DFT (r2SCAN) run on Cl on O's site in a stack of monoclinic HfO2(010) between TiN(001) electrodes with 7.5 more O per nm², 9.6 Å from the electrode's outer plane at interface 1, in the monoclinic HfO2, at a site bonded to 3 Hf, 9.4×10¹³ per cm² (remark: one site in one model) finished: charge state at the electrode's Fermi level = 1 e, number of Bader electrons that the electrode gains from the defect = 0.34, Bader charge of the Cl atom = -0.68 e, length of the Cl atom's shortest bond, to Hf = 2.38 Å
hybrid DFT (HSE06) run on V_O defect in a stack of a-ZrO2 sandwiched between TiN(001) electrodes, with added O at an areal density of 5.2 nm⁻², 5.9 Å from the electrode's outer plane at interface 2, in the amorphous ZrO2, at a site bonded to 4 Zr, 8.6×10¹³ per cm² (remark: one site in one model) finished: charge state at the electrode's Fermi level = 2 e, number of Bader electrons that the electrode gains from the defect = 0.71, shortest distance across the vacancy, Zr-Zr = 3.66 Å
hybrid DFT (HSE06) run on an O vacancy in a stack of amorphous HfO2 between Ti3AlC(001) electrodes, 5.3 Å from the electrode's outer plane at interface 2, in the amorphous HfO2, at a site bonded to 4 Hf, 7.2×10¹³ per cm² (remark: one site in one model; run without spin) finished: charge state at the electrode's Fermi level = 0.00 e, number of Bader electrons that the electrode gains from the defect = 0.01, shortest distance across the vacancy, Hf-Hf = 3.29 Å
hybrid DFT (HSE06) run on N_O in orthorhombic Hf0.5Zr0.5O2 between TiN(111) electrodes with 5.6 extra O per nm², 6.3 Å from the electrode's outer plane at interface 1, in the orthorhombic Hf0.5Zr0.5O2, at a site bonded to 2 Hf + 1 Zr, 6.3×10¹³ per cm² (remark: one site in one model; the defect moves or rebonds away from this site; run without spin) finished: charge state at the electrode's Fermi level = -1 e, number of Bader electrons that the electrode gains from the defect = -0.44, length of the N atom's shortest bond, to Zr = 2.08 Å, Bader charge of the N atom = -1.74 e